Computed values

With DFT (r2SCAN), we obtain for Hf3Zn2In (space group P4/mmm) (+1% uniaxial strain along [001]) a mean density of states in a window of roughly ±0.2 eV centred on EF of 0.711 states/eV per atom, an energy relative to the unstrained structure of 0.264 meV atom⁻¹ and a uniaxial stress (+ tensile, − compressive) of 0.874 GPa.